First-principles data

Task: estimate the optB88-vdW result for Rb2NbSeCl5 (I4mm) (remark: without LO-TO splitting).
Answer: ω_max(Γ) 337 cm^-1

Q: What does HSE12s give for In2Ga2N3As (Pm)?
A: The volume per atom is 15.7 Å3/atom.

Q: What does HSE06 give for Rb2MnF4 (I4/mmm) (remark: not the ground state; without LO-TO splitting)?
A: The ω_max(Γ) is 358 cm^-1.

Q: What does LDA give for ScCuPtSn (F-43m)?
A: The DOS near EF (about ±0.2 eV) is 0.352 states/eV per atom and the avg. Fermi velocity vF is 5.043 10⁵ m/s.

Task: estimate the r2SCAN result for InGa2AlAs4 (I-42m) (remark: without LO-TO splitting).
Answer: ω_max(Γ) 366 cm^-1

Task: estimate the PET-OMAD-S (machine-learned potential) result for Sc3AgIr2 (P-3m1).
Answer: volume per atom 17.0 Å3/atom

Task: estimate the PBEsol+D3 result for Ag3SeF (R3) (remark: doubtful: it relaxed to a cell whose proportions differ from the given one's by over 8%; without LO-TO splitting).
Answer: ω_max(Γ) 335 cm^-1

Task: estimate the r2SCAN result for Hg2AlBiO6 (R3).
Answer: volume per atom 13.0 Å3/atom

Task: estimate the PBEsol+DMFT result for RhIn2 (I4/mcm).
Answer: maximum dynamically screened moment of a d shell in the paramagnetic state 0.053 μB, largest unscreened (instantaneous) d-shell local moment 1.143 μB and QP mass enhancement 1.056

Task: estimate the PBEsol result for Ti3Ni (P4/mmm) (at the lattice parameters of Zr3Ni).
Answer: calculated energy gap 0.00 eV

Task: estimate the MACE-MPA-0 (machine-learned potential) result for NbCu5 (F-43m).
Answer: volume per atom 13.1 Å3/atom

Task: estimate the PBEsol result for CaMo2O4 (I4_1/amd).
Answer: lowest Γ-point phonon frequency excluding acoustic modes (imaginary reported as negative) -331.7 cm^-1